DFT results

crystal; system; method; remark; shortest B-O bond length between adsorbate and surface [angstrom]
BCl3 on clean RuO2(110); coverage 0.85 per nm², intact; vdW-DF2; at best metastable, as a reacted form is lower in r2SCAN+rVV10; 1.48